DFT results

Within r2SCAN+rVV10, BaAsF in Cmcm is found to have a rms displacement along one axis at 298 K (Ba) of 0.102 Å, a rms displacement along one axis at 298 K (As) of 0.120 Å and a rms displacement along one axis at 298 K (F) of 0.115 Å.
Within r2SCAN+rVV10, InScSe2 in R-3m is found to have a rms displacement along one axis at 298 K (Sc) of 0.098 Å, a rms displacement along one axis at 298 K (In) of 0.202 Å and a rms displacement along one axis at 298 K (Se) of 0.099 Å.
Sr2OTe in P4/nmm was studied in r2SCAN+rVV10, where its rms displacement along one axis at 298 K (Sr) equals 0.105 Å, its rms displacement along one axis at 298 K (O) equals 0.099 Å and its rms displacement along one axis at 298 K (Te) equals 0.107 Å.
MnCo2 in P-3m1 was studied in r2SCAN, where its rms displacement along one axis at 298 K (Mn) equals 0.065 Å and its rms displacement along one axis at 298 K (Co) equals 0.066 Å.
Mn2MoP12 in C2/c was studied in r2SCAN, where its rms displacement along one axis at 298 K (Mo) equals 0.048 Å, its rms displacement along one axis at 298 K (Mn) equals 0.048 Å and its rms displacement along one axis at 298 K (P) equals 0.060 Å.
Within r2SCAN, Pb2(BO3)F in P63/m is found to have a rms displacement along one axis at 298 K (Pb) of 0.110 Å, a rms displacement along one axis at 298 K (B) of 0.104 Å, a rms displacement along one axis at 298 K (O) of 0.126 Å and a rms displacement along one axis at 298 K (F) of 0.169 Å.
Zr3Li14K2O14 in Immm was studied in r2SCAN, where its rms displacement along one axis at 298 K (K) equals 0.156 Å, its rms displacement along one axis at 298 K (Li) equals 0.106 Å, its rms displacement along one axis at 298 K (Zr) equals 0.063 Å and its rms displacement along one axis at 298 K (O) equals 0.083 Å.
YLaS3 in Pnma was studied in r2SCAN, where its rms displacement along one axis at 298 K (La) equals 0.081 Å, its rms displacement along one axis at 298 K (Y) equals 0.086 Å and its rms displacement along one axis at 298 K (S) equals 0.088 Å.